First-principles data

Y5Si3H [P63/mcm] by r2SCAN meta-GGA => imaginary dielectric function ε2 (interband only) at 3 eV 10, imaginary dielectric function ε2 (interband only) at 5 eV 8.9
HfIr2Si2 [P4/nmm] by r2SCAN meta-GGA => imaginary dielectric function ε2 (interband only) at 0.5 eV 56, imaginary dielectric function ε2 (interband only) at 0.75 eV 29, imaginary dielectric function ε2 (interband only) at 1 eV 18, imaginary dielectric function ε2 (interband only) at 1.25 eV 14, imaginary dielectric function ε2 (interband only) at 1.5 eV 18, imaginary dielectric function ε2 (interband only) at 2 eV 15
Ta3Ru5B2 [P4/mbm] by r2SCAN meta-GGA => imaginary dielectric function ε2 (interband only) at 3 eV 32, imaginary dielectric function ε2 (interband only) at 5 eV 17
Ba2PdZn4Ga3 [P-4m2] by r2SCAN meta-GGA => imaginary dielectric function ε2 (interband only) at 3 eV 11, imaginary dielectric function ε2 (interband only) at 5 eV 5.5